Within r2SCAN+rVV10, the (120) surface of KVO3 (space group Pbcm) is found to have an ionization potential of 7.2 eV.